Computed values

When a pair made of aluminum substituting for gallium and manganese substituting for gallium (Al_Ga–Mn_Ga) in wurtzite GaN [P6_3mc] (charge -1, spin 5/2, about C1 symmetry, nucleus: Mn with 4 N at 2.07 to 2.08 Å, part of the defect and with the most spin) is calculated with HSE (remark: transition-metal guests' couplings missed their lab check; the orbital term is left out, and may be large), the ⁵⁵Mn isotropic hyperfine coupling constant is -108 MHz and the ⁵⁵Mn dipolar HFC constant (A∥ − A_iso)/2 is 0.24 MHz.